Q: What does r²SCAN give for Cu5W (space group C2/m, no. 12) (remark: without LO-TO splitting)?
A: The ω_max(Γ) is 259 cm-1.

Q: What does EAM (force field) give for Al2Co (space group Fm-3m, no. 225) (remark: without LO-TO splitting)?
A: The ω_max(Γ) is 253 cm-1.